{"compound": "LaAlO3 glass", "system": "one Kr atom", "method": "r2SCAN+rVV10", "remark": "not checked against measurements; a learned potential made the glass; in some cells a lower path may be missing, or what the saddle joins is unconfirmed, or the barrier is only a lower bound for its path", "energy barrier for permeation from the gas phase to the highest saddle point on the most favourable path through the glass, median across 5 simulation cells [eV]": 4.43, "ZPE-corrected Ea for permeation (energy maximum on the lowest-barrier route through the amorphous solid, relative to the free gaseous permeant, median of 5 cells) [eV]": 4.46}
{"compound": "near-interfacial V_O in a stack of nitrided SiO2 on the polar basal planes of 4H-SiC", "system": "0.4 Å into the amorphous SiO2 from interface 1, the Si face, (0001), of 4H-SiC against nitrided SiO2, total charge 0, reaction: Si-Si + NH3 → Si-NH2 + H-Si", "method": "HISS", "remark": "one path at one site in one model; an end point may not be fully relaxed; may include a change elsewhere in the stack; not checked against measurements", "EFS relative to neutral site + NH3(g) [eV]": -0.62}